DFT results

Crystal & Symmetry & Case & Functional & Remark & Result \\
\hline
MoTa$_{7}$ & I4/mmm, no. 139 & - & WC & - & density of electronic states g(E) within roughly 0.2 eV on either side of the Fermi level 1.209 states/eV per atom \\
ordered Na$_{0.5}$Li$_{0.5}$NbTe$_{2}$ & P-3m1, no. 164 & - & mBEEF & - & direction-averaged hole mass m$_{h}$ (harmonic mean) 0.886 m_e \\
AgAlP2SeS5 & P1 & - & PET-MAD-S 1.6+D3(BJ) (machine-learned potential) & - & heat of formation -0.58 eV/atom \\
Co$_{6}$Ir & R-3m, no. 166 & - & r²SCAN & - & density of electronic states g(E) within roughly 0.2 eV on either side of the Fermi level 0.820 states/eV per atom; spin polarization near E$_{F}$ -64.27 %; maximum site-projected spin moment 2.025 μB \\
Al$_{8}$Ni$_{3}$Rh$_{3}$Ru$_{2}$ & P4mm, no. 99 & - & r²SCAN & - & calculated E$_{g}$ 0.00 eV \\
C$_{4}$SiTa$_{2}$Zr$_{4}$ & C2/m, no. 12 & at 4 GPa & r²SCAN & - & cell length a 5.816 Å; b-axis length 10.02 Å; c 5.812 Å; calculated density 8.463 g/cc; average nearest-neighbor distance ⟨d$_{NN}$⟩ 2.269 Å; minimum first-shell coordination distance d$_{min}$ of Si 2.388 Å \\
Hg$_{2}$Se$_{6}$SnZn$_{3}$ & C2, no. 5 & - & GGA-PBEsol & - & heat of formation -0.32 eV/atom \\
LiHg2InSe2S2 & P-4 & - & rSCAN & - & electron band mass 0.14 m_e \\
BGaP$_{2}$ & P3m1, no. 156 & under biaxial strain of +1.6% in the (11-20) plane & GGA-PBEsol & - & volume per atom 16.0 A^3/atom \\
Cd$_{6}$S$_{2}$Se$_{3}$Te & Pm, no. 6 & uniaxially strained by +0.8% along [001] & Stillinger-Weber (force field) & - & volume per atom 27.8 A^3/atom \\
Al$_{2}$Cu$_{12}$LiMg & Imm2, no. 44 & under biaxial strain of +1.6% in the (010) plane & GGA-PBEsol & - & volume per atom 12.4 A^3/atom \\
C6H7NTe3 & P21/m & - & HISS & - & calculated E$_{g}$ 1.01 eV \\
CGe$_{4}$Si & P3m1, no. 156 & under biaxial strain of -3% in the (0001) plane & r²SCAN & - & lattice strain perpendicular to the (0001) planes 1.207 % \\
rubidium dibromoiodate & R-3m, no. 166 & uniaxially strained by +1.2% along [0001] & MS1 & - & strain energy 0.237 meV/atom; uniaxial stress σ (positive in tension) 0.103 GPa \\
MgPb$_{2}$Sn$_{2}$Te$_{5}$ & R3m, no. 160 & - & revTPSS & - & direction-averaged hole mass m$_{h}$ (harmonic mean) 0.118 m_e \\
BaCrO$_{8}$V$_{2}$ & P-3m1, no. 164 & - & GGA-PBEsol & - & total magnetic moment per atom 0.17 μB per atom \\
F$_{6}$LiPRb$_{2}$ & Fm-3m, no. 225 & - & HSE & - & volume per atom 14.5 A^3/atom \\
Ni2In-type MnNiSi & - & at 1.5 GPa & MACE-MPA-0 (machine-learned potential) & - & volume per atom 11.4 A^3/atom \\
Fe6SiC2F6 & P-31m & - & LDA & - & total magnetic moment per atom 1.01 μB per atom \\
Al$_{2}$IrRh$_{3}$W$_{2}$ & Fmm2, no. 42 & - & optB88-vdW & - & calculated E$_{g}$ 0.00 eV \\
C$_{7}$H$_{5}$AtO$_{2}$ & P2$_{1}$, no. 4 & - & r2SCAN+rVV10 & doubtful & direction-averaged hole mass m$_{h}$ (harmonic mean) 1.577 m_e \\
hafnium oxysulfide & P2$_{1}$3, no. 198 & uniaxially strained by -3% along [001] & PET-OMat-S (machine-learned potential) & - & strain energy 6.375 meV/atom; uniaxial stress σ (positive in tension) -4.315 GPa \\
Tl2PdHg2Cl8 & C2/m & - & r²SCAN & doubtful: it includes the strain energy of another functional's geometry & heat of formation -0.92 eV/atom \\
B$_{2}$F$_{2}$O$_{3}$Sn & P31m, no. 157 & - & r²SCAN & - & direction-averaged hole mass m$_{h}$ (harmonic mean) 1.531 m_e; G$_{Hill}$ 54.11 GPa; E$_{VRH}$ 128.9 GPa; C$_{11}$ 247.9 GPa; C$_{12}$ 65.51 GPa \\